SevenNet-l3i5 (machine-learned potential) predicts that Sc3CoAg2 in Cmmm, no. 65 has a bulk modulus of 86 GPa. GGA-PBEsol gives MgN6 (magnesium azide) in Fddd, no. 70 (remark: doubtful: it relaxed to a cell whose proportions differ from the given one's by over 8%) a bulk modulus of 10 GPa. PET-OMat-S (machine-learned potential) gives HfMn4P2 in P42/mnm, no. 136 a bulk modulus of 190 GPa. LDA predicts that ScAl3N4 in P-43m, no. 215 has a bulk modulus of 187 GPa. EAM (force field) gives Pd5Au3 in Cmmm a bulk modulus of 179 GPa. PET-OMat-S (machine-learned potential) predicts that stannite Cu2HgGeTe4 in I-42m, no. 121 has a bulk modulus of 46 GPa. SevenNet-0 (machine-learned potential) gives Sr2SO5 in C2 a bulk modulus of 44 GPa. PET-OMAD-S (machine-learned potential) predicts that CaGa2Sn in Pnma, no. 62 has a bulk modulus of 40 GPa. MACE-MPA-0 (machine-learned potential) gives Rb3K2LiBi2 in R-3m, no. 166 a bulk modulus of 12 GPa. PET-MAD-S 1.6 (machine-learned potential) predicts that CsKMg2SbAs in Imm2 has a bulk modulus of 20 GPa. MACE-MPA-0 (machine-learned potential) gives Au3Ag2Zn2 in C2/m a bulk modulus of 95 GPa. GGA-PBEsol gives Mn4FeCo3Al4 in I4mm, no. 107 a bulk modulus of 202 GPa. PBE0 gives ZnCoTe2O6 in P21/c, no. 14 a bulk modulus of 87 GPa. GGA-PBEsol predicts that HfZr4Ag in P4/mmm, no. 123 has a bulk modulus of 105 GPa. GGA-PBEsol gives Ge4Si9C in Cm a bulk modulus of 92 GPa. GGA-PBEsol predicts that Sn2Zr3Se8 in C2/m, no. 12 has a bulk modulus of 43 GPa. PET-OMat-S (machine-learned potential) gives Nb6CN2 in P-31m a bulk modulus of 232 GPa. PET-OMat-S (machine-learned potential) predicts that CoPtNiSi3 in R3m, no. 160 has a bulk modulus of 148 GPa. In the lab, WO3 (P21/c) shows a bulk modulus of 27 GPa. PET-OMAD-S (machine-learned potential) predicts that WO3 (tungsten(VI) oxide) in P4/nmm, no. 129 has a bulk modulus of 173 GPa. Stillinger-Weber (force field) predicts that Cd4S2SeTe in Amm2 has a bulk modulus of 54 GPa. r²SCAN predicts that WRuCuNi in Pmmm, no. 47 has a bulk modulus of 264 GPa. GGA-PBEsol predicts that Sc2Ru3Al in Cmmm, no. 65 has a bulk modulus of 172 GPa. MACE-MPA-0 (machine-learned potential) predicts that Mg2FeGa3 in P63/mmc has a bulk modulus of 65 GPa. MACE-MPA-0 (machine-learned potential) predicts that Au5CuSn6 in P-31m, no. 162 has a bulk modulus of 74 GPa.